Computed values

HfZr2TiO8 [P-42m], vanadium substitutional on Zr, 1 of 4 replaced | DFT-PBEsol | net spin magnetisation per cell: 1 Bohr magnetons | largest local spin magnetic moment μ_spin: 0.956 Bohr magnetons
Si2CGe [Pmn2_1], (100) facet, 8.1 Å thick layer | DFT-PBEsol | average nearest-neighbour interatomic distance: 1.999 Å | slab thickness between the outermost nuclei: 8.042 Å | smallest interatomic separation: 1.787 Å